- amorphous SiO2 with 4.1 OH per nm², reaction O-[C4H12NSi]* + HfCp(OMe)3 → O-Hf(C5H5)(OMe)2* + [C4H12NSi]OMe (HfCp(OMe)3 = (cyclopentadienyl)trimethoxohafnium) at a full inhibitor layer of bis(dimethylamino)dimethylsilane (bound by SiMe2(NMe2)2 + H* → SiC4H12N* + C2H7N; 2.1 per nm²), less one molecule per cell,, 1.45 nm² cell, gas at 10 Pa: transition-state theory on rev-vdW-DF2//r2SCAN+rVV10 (remark: not checked against measurements; from a constrained structure, not a true saddle; one patch of a glass that a learned potential made; the reference layer relaxed to a lower form; the slab has a lower form; with estimated vibrations) log10 of the first-order rate constant for reaction of the adsorbed species, in s⁻¹, at 250 °C -6.5